InCo$_{2}$Tb$_{2}$(041) (Cmmm); DFT-r2SCAN; surface energy: 1.21 J/m2
MnZnSi$_{2}$O$_{6}$(010) (C2/c); r²SCAN+U; surface energy: 0.87 J/m2
Mg$_{2}$AlO$_{5}$B(101) (Pbam); DFT-r2SCAN (remark: may be polar); surface energy: 1.47 J/m2
Na5TbMo4O16 (I41/a), (110) surface; DFT-r2SCAN; surface energy: 0.59 J/m2
CuPt$_{7}$Rh$_{16}$(111) (Cm); DFT-r2SCAN; surface energy: 2.43 J/m2
GaNi$_{6}$Fe$_{3}$(10$\bar{2}$) (P2$_{1}$/m); DFT-r2SCAN; surface energy: 2.30 J/m2
HgCs$_{2}$IBr$_{3}$(101) (P2$_{1}$/m); DFT-r2SCAN; surface energy: 0.09 J/m2
CuBaSb$_{2}$(102) (P4/nmm); r²SCAN+rVV10; surface energy: 0.59 J/m2
LuTlTe$_{2}$(0001) (R$\bar{3}$m); DFT-r2SCAN; surface energy: 0.19 J/m2
ferroelectric strontium bismuth niobate(110); DFT-r2SCAN; surface energy: 0.91 J/m2
Ca$_{20}$Ge$_{9}$Si$_{3}$O$_{44}$(11$\bar{1}$) (P1); DFT-r2SCAN; surface energy: 0.91 J/m2
CuPt$_{2}$Er(100) (P4/mmm); DFT-r2SCAN; surface energy: 1.73 J/m2
BiAl₈Cd₈Sb₇Te₈(13-4) slab (P1, no. 1); DFT-r2SCAN; surface energy: 0.41 J/m2
Nb$_{2}$TiC$_{2}$(01$\bar{1}$8) (R$\bar{3}$m); DFT-r2SCAN; surface energy: 2.45 J/m2
Fe$_{4}$MnVSi$_{2}$(01$\bar{1}$5) (R$\bar{3}$m); DFT-r2SCAN; surface energy: 2.57 J/m2
AgSn2Se3 (Immm), (112) surface; r²SCAN+rVV10; surface energy: 0.46 J/m2
AuCd7Sb16 (I222), (231) surface; r²SCAN+rVV10; surface energy: 0.47 J/m2
Ge$_{3}$TeSe$_{2}$(10$\bar{1}$2) (P3m1); DFT-r2SCAN; surface energy: 0.19 J/m2
MgHfCo4 (F-43m), (100) surface; DFT-r2SCAN; surface energy: 2.20 J/m2
PdNiSi$_{2}$(011) (P2$_{1}$/m), no spin; DFT-r2SCAN; surface energy: 1.42 J/m2
MgSnO3 (R3c), (11-20) surface; DFT-r2SCAN; surface energy: 1.78 J/m2
aragonite calcium carbonate(211); r²SCAN+rVV10; surface energy: 0.76 J/m2; vs experiment: CaCO3 (R-3c): surface energy = 0.23 J/m² (experimental)
ZnHg$_{3}$Mg$_{8}$S$_{12}$(3$\bar{1}$2) (P1); DFT-r2SCAN; surface energy: 0.55 J/m2
ScLa$_{15}$Ba$_{8}$O$_{32}$(10$\bar{1}$1) (R$\bar{3}$m); DFT-r2SCAN (remark: may be polar); surface energy: 1.04 J/m2